compound	symmetry	theory	result
C11H13BrN2O2S2	P-1	r²SCAN+rVV10	mean Bader basin volume (C) 9.6 Å³; mean Bader basin volume (H) 6.0 Å³; mean Bader basin volume (O) 13.8 Å³; mean Bader basin volume (N) 13.2 Å³; mean Bader basin volume (S) 27.7 Å³; mean Bader basin volume (Br) 34.2 Å³
CsSb₄Cl₁₃	I4̄, No. 82	r²SCAN+rVV10	energy above hull 0.0 meV/atom; cohesive energy 2.87 eV/atom; density 3.38 g/cm³; formation energy with spin-orbit coupling -1.255 eV/atom
Ba₂ScP₂	Ibam, No. 72	r²SCAN+rVV10	interband ε2 (0.5 eV) 11; interband ε2 (0.75 eV) 11; interband ε2 (1 eV) 6.5; interband ε2 (1.25 eV) 3.9; interband ε2 (1.5 eV) 2.9; interband ε2 (2 eV) 2.5
PmTbS₃	Pnma, No. 62	r²SCAN	electron density of states mass 0.39 m_e; effective density of conduction states at 300 K 6.1e+18 per cm³; distance to the next conduction band 0.62 eV; hole mass 0.92 m_e; hole density of states mass 2.1 m_e; effective density of valence states at 300 K 7.9e+19 per cm³